[transition-state theory on HSE06-D3(BJ)//r2SCAN+rVV10] hydroxylated monoclinic ZrO2(-111), with 4.5 bridging OH per nm², HfCl4 adsorbed on a full inhibitor layer of butanethiol (bound by BuSH + OH* → C4H9S* + H2O; 3.0 per nm²), 1.33 nm² cell (remark: not checked against measurements; with estimated vibrations): Arrhenius Ea for molecular desorption at 250 °C = 2.87 eV, log10(k_des/s⁻¹) for molecular desorption at 150 °C = -16.9, log10(k_des/s⁻¹) for molecular desorption at 250 °C = -10.3, log10(k_des/s⁻¹) for molecular desorption at 350 °C = -5.9
[transition-state theory on HSE06-D3(BJ)//r2SCAN+rVV10] Si(100)-2×1:Cl, with a single Cl on every dimer atom, GeH4 adsorbed, 1.18 nm² cell (remark: not checked against measurements): Arrhenius Ea for molecular desorption at 250 °C = 0.07 eV, log10(k_des/s⁻¹) for molecular desorption at 150 °C = 12.4, log10(k_des/s⁻¹) for molecular desorption at 250 °C = 12.5, log10(k_des/s⁻¹) for molecular desorption at 350 °C = 12.6, log10(k_des/s⁻¹) for molecular desorption at 450 °C = 12.7
[transition-state theory on r2SCAN+rVV10] clean Mo(110) surface, MoO2Cl2 adsorbed on a full inhibitor layer of acetylacetone (enol) (bound by Hacac → C5H7O2* + ½ H2; 3.3 per nm²), less one molecule per cell,, 1.54 nm² cell (remark: not checked against measurements; with estimated vibrations): Arrhenius Ea for molecular desorption at 400 °C = 3.18 eV, base-10 logarithm of the Arrhenius A factor for non-dissociative desorption in s⁻¹ at 400 °C = 18.2, log10(k_des/s⁻¹) for molecular desorption at 250 °C = -12.5, log10(k_des/s⁻¹) for molecular desorption at 400 °C = -5.7, log10(k_des/s⁻¹) for molecular desorption at 550 °C = -1.3
[transition-state theory on optB88-vdW//r2SCAN+rVV10] methylated amorphous SiO2 (a model of SiOCH), with 2.8 Si-CH3 and 1.4 OH per nm², tetrakis(dimethylamido)hafnium adsorbed on a full inhibitor layer of acetic acid (bound by AcOH + OH* → C2H3O2* + H2O; 0.7 per nm²), 1.45 nm² cell (remark: not checked against measurements; one patch of a glass that a learned potential made; the slab may have a lower form; with estimated vibrations): Arrhenius Ea for molecular desorption at 250 °C = 0.98 eV, log10(k_des/s⁻¹) for molecular desorption at 150 °C = 7.4, log10(k_des/s⁻¹) for molecular desorption at 250 °C = 9.7, log10(k_des/s⁻¹) for molecular desorption at 350 °C = 11.2
[transition-state theory on HSE06-D3(BJ)//r2SCAN+rVV10] amorphous Si3N4 with 4.3 NH2 and 4.3 NH per nm², tetrakis(dimethylamido)molybdenum adsorbed on a full inhibitor layer of acetic acid (bound by AcOH + NH2* → C2H3O2* + NH3; 4.3 per nm²), 1.16 nm² cell (remark: not checked against measurements; one patch of a glass that a learned potential made; the slab has a lower form; with estimated vibrations): Arrhenius Ea for molecular desorption at 250 °C = 0.63 eV, log10(k_des/s⁻¹) for molecular desorption at 150 °C = 11.2, log10(k_des/s⁻¹) for molecular desorption at 250 °C = 12.6
[transition-state theory on r2SCAN+rVV10] clean Ru(0001) surface, aniline adsorbed, 1.01 nm² cell: Arrhenius Ea for molecular desorption at 250 °C = 3.46 eV, base-10 logarithm of the Arrhenius A factor for non-dissociative desorption in s⁻¹ at 250 °C = 19.0, log10(k_des/s⁻¹) for molecular desorption at 150 °C = -22.2, log10(k_des/s⁻¹) for molecular desorption at 250 °C = -14.3, log10(k_des/s⁻¹) for molecular desorption at 350 °C = -8.9, log10(k_des/s⁻¹) for molecular desorption at 450 °C = -5.1
[transition-state theory on r2SCAN+rVV10] clean W(110) surface, (cyclopentadienyl)tris(dimethylamido)hafnium adsorbed on a full inhibitor layer of pyridine (bound by pyridine → C5H4N* + ½ H2; 4.7 per nm²), less one molecule per cell,, 1.48 nm² cell (remark: not checked against measurements; with estimated vibrations): Arrhenius Ea for molecular desorption at 250 °C = 1.03 eV, base-10 logarithm of the Arrhenius A factor for non-dissociative desorption in s⁻¹ at 250 °C = 19.1, log10(k_des/s⁻¹) for molecular desorption at 150 °C = 6.9, log10(k_des/s⁻¹) for molecular desorption at 250 °C = 9.2, log10(k_des/s⁻¹) for molecular desorption at 350 °C = 10.8
[transition-state theory on rev-vdW-DF2//r2SCAN+rVV10] clean TiN(100) surface, MoO2Cl2 adsorbed on a full inhibitor layer of butanal (bound by butanal → C4H7O* + ½ H2; 5.6 per nm²), less one molecule per cell,, 1.78 nm² cell (remark: not checked against measurements; with estimated vibrations): Arrhenius Ea for molecular desorption at 400 °C = 1.42 eV, log10(k_des/s⁻¹) for molecular desorption at 250 °C = 5.4, log10(k_des/s⁻¹) for molecular desorption at 400 °C = 8.5, log10(k_des/s⁻¹) for molecular desorption at 550 °C = 10.4
[transition-state theory on ωB97M-V//r2SCAN+rVV10] non-crystalline Al₂O₃ with 7.2 surface OH groups per square nanometer, bis(ethylcyclopentadienyl)ruthenium adsorbed on a full inhibitor layer of acetic acid (bound by AcOH + OH* → C2H3O2* + H2O; 5.4 per nm²), less one molecule per cell,, 1.11 nm² cell (remark: not checked against measurements; one patch of a glass that a learned potential made; the reference layer relaxed to a lower form; the slab has a lower form; with estimated vibrations): Arrhenius Ea for molecular desorption at 250 °C = 0.86 eV, log10(k_des/s⁻¹) for molecular desorption at 150 °C = 8.0, log10(k_des/s⁻¹) for molecular desorption at 250 °C = 9.9, log10(k_des/s⁻¹) for molecular desorption at 350 °C = 11.3
[transition-state theory on HSE06-D3(BJ)//r2SCAN+rVV10] a-WO₃ with 4.1 OH/nm² (W native oxide model), MoOCl4 adsorbed, 1.46 nm² cell (remark: not checked against measurements; one patch of a glass that a learned potential made): Arrhenius Ea for molecular desorption at 250 °C = 1.01 eV, log10(k_des/s⁻¹) for molecular desorption at 150 °C = 5.0, log10(k_des/s⁻¹) for molecular desorption at 250 °C = 7.3, log10(k_des/s⁻¹) for molecular desorption at 350 °C = 8.8, log10(k_des/s⁻¹) for molecular desorption at 450 °C = 9.9
[transition-state theory on ωB97M-V//r2SCAN+rVV10] non-crystalline HfO₂ with 6.7 surface OH groups per square nanometer, dimethylbis(methylcyclopentadienyl)hafnium adsorbed on a full inhibitor layer of butanethiol (bound by BuSH + OH* → C4H9S* + H2O; 3.3 per nm²), less one molecule per cell,, 1.19 nm² cell (remark: not checked against measurements; one patch of a glass that a learned potential made; with estimated vibrations): Arrhenius Ea for molecular desorption at 250 °C = 0.90 eV, log10(k_des/s⁻¹) for molecular desorption at 150 °C = 7.6, log10(k_des/s⁻¹) for molecular desorption at 250 °C = 9.7, log10(k_des/s⁻¹) for molecular desorption at 350 °C = 11.0
[transition-state theory on HSE06-D3(BJ)//r2SCAN+rVV10] bare Si0.5Ge0.5(100), with buckled dimers (p(2×2)), Si2H6 adsorbed, 1.22 nm² cell (remark: not checked against measurements; one random arrangement of the alloy): Arrhenius Ea for molecular desorption at 250 °C = 0.73 eV, log10(k_des/s⁻¹) for molecular desorption at 150 °C = 7.1, log10(k_des/s⁻¹) for molecular desorption at 250 °C = 8.8, log10(k_des/s⁻¹) for molecular desorption at 350 °C = 9.9, log10(k_des/s⁻¹) for molecular desorption at 450 °C = 10.7